{"compound": "tetragonal-phase Hf0.5Zr0.5O2 with space group P42/nmc", "system": "film constrained in plane to the (111) net of the polar phase, biaxially strained by -1%, own lowest-energy orientation, alloy modeled by one Hf16Zr16O64 SQS", "method": "r2SCAN+rVV10", "effective coordination number of Hf": 6.6, "mean bond length of Hf [Å]": 2.137, "effective coordination number of Zr": 6.7, "mean bond length of Zr [Å]": 2.151, "effective coordination number of O": 3.3, "mean bond length of O [Å]": 2.144}
{"compound": "P21/c HfO2", "system": "in-plane lattice fixed to the polar phase's (011) plane at -3% biaxial strain, most stable orientation of this phase", "method": "r2SCAN+rVV10", "effective coordination number of Hf": 6.6, "mean bond length of Hf [Å]": 2.123, "effective coordination number of O": 3.4, "mean bond length of O [Å]": 2.126}